DFT results

When the reaction Ru(cymene)(tmm)* + O* → Ru(cyclo[C(CH(CH3)2)CHCHC(CH2)CHCH])(tmm)* + OH* on Ru(0001) precovered with 5.0 O per nm² (1.59 nm² cell, cymene: p-cymene, tmm: trimethylenemethane) is calculated with harmonic transition-state theory on r2SCAN+rVV10//rev-vdW-DF2 (remark: the same calculation in rev-vdW-DF2 missed its lab check on clean surfaces' barriers; may be too fast, as any rise to the separated fragments isn't counted), the common logarithm of the rate constant of the forward reaction in s⁻¹ per site, at 200 °C and unit coverages is 1.2, the common logarithm of the rate constant of the forward reaction in s⁻¹ per site, at 300 °C and unit coverages is 3.3 and the common logarithm of the rate constant of the forward reaction in s⁻¹ per site, at 400 °C and unit coverages is 4.8. We ran harmonic transition-state theory on r2SCAN+rVV10//rev-vdW-DF2 on Ni(CH3N(CH3)CH2C(CH3)O)* → Ni* + CH3N(CH3)CH2C(CH3)O* on the Al-terminated NiAl(100) surface (remark: the same calculation in rev-vdW-DF2 missed its lab check on barriers; an earlier saddle may be higher) and found that its log10(k_1/s⁻¹), forward step, T = 200 °C is 6.6, its log10(k_1/s⁻¹), forward step, T = 300 °C is 7.5, its log10(k_1/s⁻¹), forward step, T = 400 °C is 8.2 and its 300 °C reverse rate constant per site at unit coverages, log10(k/s⁻¹) is 5.4. When the elementary step cyclo[CH(CH3)CH2CH2CH2CH2]* → cyclo[C(CH3)CH2CH2CH2CH2]* + H* on ScSi(010) (Sc/Si termination, lattice parameters c < a < b) is calculated with harmonic transition-state theory on r2SCAN+rVV10//rev-vdW-DF2 (remark: the same calculation in rev-vdW-DF2 missed its lab check on barriers), the log10(k_1/s⁻¹), forward step, T = 200 °C is 1.9, the log10(k_1/s⁻¹), forward step, T = 300 °C is 3.8, the log10(k_1/s⁻¹), forward step, T = 400 °C is 5.1, the 300 °C reverse rate constant per site at unit coverages, log10(k/s⁻¹) is 3.2 and the log₁₀ of the surface reaction probability per collision from the gas phase at 300 °C is -7.5. We ran harmonic transition-state theory on optB88-vdW//rev-vdW-DF2 on scission of surface-bound CHOH into surface-bound CH and OH on the Hf/N termination of HfN(100) (remark: the same calculation in rev-vdW-DF2 missed its lab check on barriers) and found that its log10(k_1/s⁻¹), forward step, T = 200 °C is 7.5, its log10(k_1/s⁻¹), forward step, T = 300 °C is 8.3, its log10(k_1/s⁻¹), forward step, T = 400 °C is 8.9 and its 300 °C reverse rate constant per site at unit coverages, log10(k/s⁻¹) is -5.9. When CHC(C)OH(a) → CHC(C)O(a) + H(a) on the Ir(100) facet is calculated with harmonic transition-state theory on optB88-vdW//rev-vdW-DF2 (remark: the same calculation in rev-vdW-DF2 missed its lab check on barriers), the log10(k_1/s⁻¹), forward step, T = 200 °C is 0.4, the log10(k_1/s⁻¹), forward step, T = 300 °C is 2.6, the log10(k_1/s⁻¹), forward step, T = 400 °C is 4.1 and the 300 °C reverse rate constant per site at unit coverages, log10(k/s⁻¹) is 0.4. We ran harmonic transition-state theory on rev-vdW-DF2 on the reaction CH3CH* → CH2CH* + H* on Rh(100) (remark: this method missed its lab check on barriers) and found that its log10(k_1/s⁻¹), forward step, T = 200 °C is 8.0, its log10(k_1/s⁻¹), forward step, T = 300 °C is 8.8, its log10(k_1/s⁻¹), forward step, T = 400 °C is 9.4 and its 300 °C reverse rate constant per site at unit coverages, log10(k/s⁻¹) is 5.6. When the dissociation of adsorbed SiBr4 into adsorbed SiBr3 and Br on Mo/Si-terminated tetragonal MoSi2(110) is calculated with harmonic transition-state theory on r2SCAN+rVV10//rev-vdW-DF2 (remark: the same calculation in rev-vdW-DF2 missed its lab check on barriers; the barrier may be too low, as DFT didn't follow the whole path), the log10(k_1/s⁻¹), forward step, T = 200 °C is 8.9, the log10(k_1/s⁻¹), forward step, T = 300 °C is 9.5, the log10(k_1/s⁻¹), forward step, T = 400 °C is 9.9, the 300 °C reverse rate constant per site at unit coverages, log10(k/s⁻¹) is 3.8 and the log₁₀ of the surface reaction probability per collision from the gas phase at 300 °C is 0.0. When the reaction HCOOH* → COOH* + H* on Mo(321) precovered with 2.4 (Cp) per nm² (1.67 nm² cell) is calculated with harmonic transition-state theory on r2SCAN+rVV10//rev-vdW-DF2 (remark: the same calculation in rev-vdW-DF2 missed its lab check on clean surfaces' barriers; the layer has a lower arrangement that the search missed; the barrier may be far too high, as the path may not begin at the reactant's lowest pose), the log10(k_1/s⁻¹), forward step, T = 200 °C is 6.7, the log10(k_1/s⁻¹), forward step, T = 300 °C is 7.8, the log10(k_1/s⁻¹), forward step, T = 400 °C is 8.6 and the 300 °C reverse rate constant per site at unit coverages, log10(k/s⁻¹) is 4.0. We ran harmonic transition-state theory on r2SCAN+rVV10//rev-vdW-DF2 on the reaction SiCl* → Cl* + Si* on Si-terminated tetragonal WSi2(112) precovered with 12.1 O per nm² (1.24 nm² cell) (remark: the same calculation in rev-vdW-DF2 missed its lab check on clean surfaces' barriers; the surface itself rearranges; the layer rearranges into a higher form than its reference, and a lower one may exist; an adsorbed state may be short-lived; the barrier may be far too high, as the path may not begin at the reactant's lowest pose; the saddle has no imaginary mode on a rigid slab; may include a further rebuilding of the surface) and found that its log10(k_1/s⁻¹), forward step, T = 200 °C is 4.5, its log10(k_1/s⁻¹), forward step, T = 300 °C is 5.9 and its log10(k_1/s⁻¹), forward step, T = 400 °C is 6.9. We ran harmonic transition-state theory on optB88-vdW//rev-vdW-DF2 on the reaction Al(CH3)Cl* → Al(CH3)* + Cl* on Al/Cu-terminated θ-CuAl2(101) (remark: the same calculation in rev-vdW-DF2 missed its lab check on barriers) and found that its log10(k_1/s⁻¹), forward step, T = 200 °C is 8.4, its log10(k_1/s⁻¹), forward step, T = 300 °C is 9.1, its log10(k_1/s⁻¹), forward step, T = 400 °C is 9.5 and its 300 °C reverse rate constant per site at unit coverages, log10(k/s⁻¹) is 9.6. When CH2N(a) → CH2(a) + N(a) on the Al-terminated (10-11) face of Ni2Al3 is calculated with harmonic transition-state theory on optB88-vdW//rev-vdW-DF2 (remark: the same calculation in rev-vdW-DF2 missed its lab check on barriers; a structure isn't fully relaxed), the log10(k_1/s⁻¹), forward step, T = 200 °C is 3.9, the log10(k_1/s⁻¹), forward step, T = 300 °C is 5.6, the log10(k_1/s⁻¹), forward step, T = 400 °C is 6.9 and the 300 °C reverse rate constant per site at unit coverages, log10(k/s⁻¹) is -6.2. We ran harmonic transition-state theory on optB88-vdW//rev-vdW-DF2 on the reaction Ti(CH3)2Cp2* → Ti(CH2)(CH3)Cp2* + H* on Si-terminated C54-TiSi2(111) precovered with 2.8 (Cp) per nm² (1.82 nm² cell) (remark: the same calculation in rev-vdW-DF2 missed its lab check on clean surfaces' barriers; the layer rearranges into a higher form than its reference, and a lower one may exist; may be too fast, as any rise to the separated fragments isn't counted) and found that its log10(k_1/s⁻¹), forward step, T = 200 °C is 1.0, its log10(k_1/s⁻¹), forward step, T = 300 °C is 2.8 and its log10(k_1/s⁻¹), forward step, T = 400 °C is 4.1.